Calculated properties

Compound, Symmetry, Case, Theory, Remark, Highest zone-center phonon frequency [cm⁻¹]
B2 RhIn, -, (001) in-plane biaxial strain of -3%, DFT (LDA), without LO-TO splitting, 193
2H-CrS2, P63/mmc, +5.4% shear strain between [11-20] and [0001], PET-MAD-S 1.6+D3(BJ) (machine-learned potential), without LO-TO splitting, 507
tetragonal TaWGeSi3, P4mm, (100) in-plane biaxial strain of -0.8%, DFT-PBEsol, without LO-TO splitting, 394
monoclinic LuScIn4S8, C2/m, (010) in-plane biaxial strain of -1%, DFT-PBEsol, without LO-TO splitting, 297